Computed values

When a freestanding (100)-oriented ZrO2 thin film 6 cation layers thick, cut from the ferroelectric orthorhombic Pca2_1 phase (polar axis c, 1×2 cell, bare, doped with 2 Gd for Zr and 1 O vacancy per 51 Å² cell, dopants in the middle layers) is calculated with r²SCAN+rVV10 (remark: not checked against measurements; the doped film is only metastable), the mean change on doping in the bond vectors of cation layer 1 (counted from the surface, mean of both faces) is 0.18 Å, the mean change on doping in the bond vectors of cation layer 2 (counted from the surface, mean of both faces) is 0.23 Å and the mean change on doping in the bond vectors of cation layer 3 (counted from the surface, mean of both faces) is 0.25 Å.
When the reaction Si3H8* → SiH3SiHSiH3* + H* on Co/Si-terminated CoSi(100) precovered with 8.5 Cl per nm² (1.17 nm² cell) is calculated with harmonic transition-state theory on rev-vdW-DF2 (remark: this method missed its lab check on clean surfaces' barriers; the surface itself rearranges; the layer rearranges into a higher form than its reference, and a lower one may exist; the barrier may be too low, as DFT didn't follow the whole path), the log10 of the backward rate constant in s⁻¹ (300 °C, per site at unit coverages) is 5.0 and the log10 of the reaction probability per collision from the gas (300 °C, if the layer doesn't block it) is -14.3.
When a near-interface Si vacancy in SiO2/Si0.75Ge0.25(110) with the Si0.75Ge0.25 strained to match Si (8.7 Å into the Si0.75Ge0.25 from interface 1, at a site bonded to 3 Ge + 1 Si) is calculated with TASK (remark: one site in one model; shallow levels aren't counted), the stable charge with the Fermi level at the VBM of Si0.75Ge0.25 is 0.00 e and the stable charge with the Fermi level at the CBM of Si0.75Ge0.25 is -2 e.
We ran RPBE on Cu_Al substitutional defect at the coincidence-site interface of RuAl(110) and Ta-terminated WC-structured TaN(0001) (one solute atom per 1.51 nm², matched at 6:10 surface cells, rotated by 24.7°, TaN strained by 1.6% and -0.5%) (remark: the same calculation in r2SCAN missed its lab check; an idealized interface, with no sites tried inside the TaN; the conductor would break within itself first) and found that its Rice-Wang change in the work of separation per solute atom (negative if embrittling) (solute on the TaN fracture surface) is 1.01 eV.
When amorphous indium gallium oxide (In:Ga = 3:1 in atomic ratio) with interstitial oxygen (at a site where it rests at charge 0 as a peroxide ion, with O bonded to Ga at 2.04 Å, In at 2.14 Å, and O bonded to In at 2.16 Å, In at 2.32 Å, In at 2.40 Å) is calculated with DD-PBE0 (remark: a learned potential made the glass; not checked against measurements, and a related check on crystals missed; a single hole may be bound too weakly; one site in one model; includes a lasting rearrangement of the glass), the transition level below conduction band (0/-1) is 0.28 eV.
When missing Al atom near the interface of amorphous Al2O3 with amorphous InGaZnO4 (1.8 Å into the amorphous Al2O3 from interface 1) is calculated with HISS (remark: one site in one model; a metastable level in HSE06; includes a wider rearrangement of the stack; the same calculation in HSE06 missed its lab check), the transition level above valence band of amorphous InGaZnO4 (-1/-2) is 2.14 eV and the transition level above valence band of amorphous InGaZnO4 (-2/-3) is 1.53 eV.
When hydrogen incorporated on the tellurium sublattice in ZnTe (charge +1, H relaxed off the site, like an interstitial beside a vacancy, no free-carrier scattering, 1e20 defects/cm³) is calculated with PBEsol (partly with r²SCAN force constants) + T-matrix and Boltzmann transport (remark: the same calculation in r2SCAN missed its lab check on dopants that give free carriers; the defect's scattering is probably a little low), the reduction of the lattice thermal conductivity at 300 K is 68 % and the added thermal resistivity at 300 K is 97 m K/kW.
We ran ωB97M-V//ωB97X-D3(BJ) on the gas-phase ligand exchange HfF4 + SiH(CH3)3 → HfHF3 + SiF(CH3)3 and found that its Eckart tunneling factor at the highest transition state (100 °C) is 1, its Eckart tunneling factor at the highest transition state (200 °C) is 1, its Eckart tunneling factor at the highest transition state (300 °C) is 1 and its Eckart tunneling factor at the highest transition state (400 °C) is 1.
We ran r²SCAN on an O atom (bonded to 3 Ga; 2.63 Å from the defect) at interstitial H (charge -1; as H on metal; nearest metals Ga at 1.5 Å, Ga at 2.4 Å, Ga at 2.6 Å, Ga at 3.0 Å and Ga at 3.1 Å) in amorphous Ga-Zn oxide (Ga:Zn = 5:1) (remark: such values missed their lab check; a learned potential made the glass; usually not the lowest form at this charge) and found that its quadrupole coupling C_Q of ¹⁷O is 5.86 MHz and its field-gradient asymmetry η is 0.18.
When vapor-phase SiCl2 insertion into a bond of SiH(CH3)3 producing CH3SiH(CH3)SiCl2CH3 is calculated with transition-state theory with Eckart tunneling on r²SCAN-D4//ωB97X-D3(BJ) (remark: the same calculation in ωB97M-V missed its lab check on rates; may be far slower at low pressure), the log10 of the rate constant in cm³ molecule⁻¹ s⁻¹ (100 °C, high-pressure limit) is -26.7, the log10 of the rate constant in cm³ molecule⁻¹ s⁻¹ (200 °C, high-pressure limit) is -24.3, the log10 of the rate constant in cm³ molecule⁻¹ s⁻¹ (300 °C, high-pressure limit) is -22.6 and the log10 of the rate constant in cm³ molecule⁻¹ s⁻¹ (400 °C, high-pressure limit) is -21.5.
We ran PBEsol on r²SCAN+rVV10 geometries on a wurtzite-structured Al0.67Sc0.33N(0001) thin film with ruthenium (0001) top and bottom electrodes shorted together (8 cation planes thick, ordered alloy with zigzag chains of the rarer cation, hcp Ru strained to fit the film, abrupt single-domain model, with 1/3 N removed for each outermost cation at its top interface, at the top electrode) (remark: the same calculation in r2SCAN+rVV10 missed its lab check; includes any change in the interface's bonding) and found that its change in the electron barrier on polarization switching (pointing away from the electrode minus toward it) is 0.44 eV.
When a single adsorbed tungsten atom on (110)-oriented copper strained 1.5% in biaxial tension is calculated with r²SCAN+rVV10 (remark: this method missed its lab check on metal adatoms; the adatom is metastable, as it's lower once it enters or rearranges the surface; functionals disagree on its spin), the adsorption energy from the free atom (negative if bound) is -4.091 eV.
We ran HISS on interstitial N in HfZrO4 (space group Pc) (net spin 1 μB at charge +2 and 0 μB at charge +1, in a metastable form at charge +1) (remark: such values missed their lab check) and found that its relaxation energy (charge +2, from the geometry of charge +1) is 1.65 eV, its Huang Rhys factor (charge +2, from the geometry of charge +1) is 42, its effective phonon energy (charge +2, along the +2/+1 configuration coordinate) is 35 meV, its relaxation energy (charge +1, from the geometry of charge +2) is 1.94 eV, its Huang Rhys factor (charge +1, from the geometry of charge +2) is 37 and its effective phonon energy (charge +1, along the +2/+1 configuration coordinate) is 49 meV.
We ran LAK on r²SCAN geometries on an O atom (bonded to 3 In; to 4 In without the defect; 3.45 Å from the defect) at an O vacancy holding one H (charge +1; as H on metal; the missing O was bonded to 2 In and 1 Zn; nearest metals Zn at 1.9 Å, In at 2.2 Å, In at 2.5 Å, Zn at 3.2 Å and In at 3.2 Å) in a-In-Zn-O (cation ratio In:Zn = 5:1) (remark: such values missed their lab check; a learned potential made the glass) and found that its quadrupole coupling C_Q of ¹⁷O is 4.28 MHz.
When the Si-site vacancy in the interface region of SiO2 on a 4H-SiC(1-100) substrate (1.0 Å into the 4H-SiC from interface 1, at a site bonded to 3 C + 1 O) is calculated with HISS (remark: one site in one model; the defect moves or rebonds away from this site; includes a wider rearrangement of the stack; not converged with the cell's size; the same calculation in HSE06 missed its lab check), the transition level above valence band of 4H-SiC (+3/+2) is 0.38 eV.
When the reaction O-Si(SiCl3)Cl2* + H2 → O-SiH(SiCl3)Cl* + HCl (co-reactant's ligand exchange; following O-H* + Si2Cl6 → O-Si(SiCl3)Cl2* + HCl; the grafted Si is bonded to one O of the surface; SiCl3 = trichlorosilyl) on α-cristobalite SiO2(101) surface with 4.9 single silanol groups/nm² (1.63 nm² cell) is calculated with RPBE//r²SCAN+rVV10 (remark: r2SCAN+rVV10 missed its lab check on barriers), the activation barrier (from the adsorbed state) is 2.09 eV, the transition-state energy (relative to the separated reactants) is 2.14 eV, the reverse barrier (from the adsorbed products) is 1.18 eV and the overall barrier (largest rise from any state to a later one, desorption included) is 2.14 eV.
When an In atom (bonded to 6 O at 2.08 to 2.30 Å) in amorphous indium gallium zinc oxide with an atomic ratio of In:Ga:Zn = 2:3:1 (defect-free, quenched sample 3) is calculated with HSE06 on r²SCAN geometries (remark: such values missed their lab check, which had only other elements; a learned potential made the glass), the quadrupole coupling C_Q of ¹¹⁵In is -170 MHz.
When a defect pair of fluorine incorporated on the oxygen sublattice and fluorine incorporated on the oxygen sublattice in α-Al2O3 (charge +1, spin 1/2, about C2 symmetry, nucleus: O with 4 Al at 1.86 to 1.99 Å, 1.99 Å from the atom with the most spin) is calculated with PBEsol on HSE06 geometries (remark: this charge is never the stable one), the isotropic ¹⁷O hyperfine coupling a is -161 MHz, the axial ¹⁷O hyperfine coupling b (A∥ = a + 2b) is -11.8 MHz, the quadrupole coupling eQVzz/h of ¹⁷O is 2.10 MHz and the net spin on the atom (in its Voronoi cell) is 0.095 electrons.
We ran r²SCAN-D4//ωB97X-D3(BJ) on the gas-phase abstraction reaction of Si(CH3)4 with CH3 to give Si(CH2)(CH3)3 and CH4 and found that its reaction enthalpy at 298 K is -14.2 kJ/mol.
When the reactant complex of the gas-phase ligand exchange Ta((CH3)3CN)(N(CH3)2)3 + BH3 → TaH((CH3)3CN)(N(CH3)2)2 + BH2N(CH3)2 (singlet) is calculated with PBE0-D3(BJ)//ωB97X-D3(BJ) (remark: not checked against measurements), the enthalpy at 298 K relative to the separated reactants is -182.8 kJ/mol.
We ran RPBE ΔSCF on r²SCAN+rVV10 geometries on a W atom (in F4W; bonded to 4 F, and to Co of the surface) of the adsorbed product of the step WF5* → WF4* + F* (earlier: WF6 dissociates at its bond to F) on bare Co(0001) (coverage 1.19 per nm²) (remark: not checked against measurements; the product may have lower forms; less sure for a transition metal in a compound) and found that its core-level W 4f7/2 binding-energy shift (relative to W bonded to 6 F in gaseous WF6, after adding the adsorbate-free surface's work function) is -6.87 eV.
When an ordered monolayer of the phosphonic acid C12H27O3P (R-PO(OH)2 → RPO3* + H2, R = dodecyl) on clean Ag(111) (4.63 molecules per nm², 1 per cell) is calculated with optB88-vdW on rev-vdW-DF2 geometries (remark: not checked against measurements; noisy by about 0.05 eV), the work function of the uncoated surface is 4.80 eV.
When the gas-phase protolysis Pt(CH3)CpI2 + HI → PtCpI3 + CH4 is calculated with transition-state theory with Eckart tunneling on ωB97M-V//ωB97X-D3(BJ) (remark: this method missed its lab check on rates), the log10 of the rate constant in cm³ molecule⁻¹ s⁻¹ (100 °C, high-pressure limit) is -33.9, the log10 of the rate constant in cm³ molecule⁻¹ s⁻¹ (200 °C, high-pressure limit) is -29.7, the log10 of the rate constant in cm³ molecule⁻¹ s⁻¹ (300 °C, high-pressure limit) is -26.9 and the log10 of the rate constant in cm³ molecule⁻¹ s⁻¹ (400 °C, high-pressure limit) is -24.9.
When a C atom (bonded to O and Co; C-O 1.16 Å, C-Co 1.73 Å) of intact adsorbed Co(CO)3(NO) on hydroxylated monoclinic HfO2(-111), with 2.3 terminal OH and 2.3 bridging OH per nm² (coverage 0.76 per nm²) is calculated with r²SCAN+rVV10 (remark: a bond of the surface opens), the height above the adsorbate-free surface's top heavy atom is 1.1 Å.